{"compound": "Cu5Ag", "space_group": "Pmmm", "method": "r2SCAN", "N(EF) [per eV per atom]": 0.28}
{"compound": "tetragonal CaCuZnSi2", "space_group": "I-4m2", "method": "r2SCAN", "N(EF) [per eV per atom]": 0.20}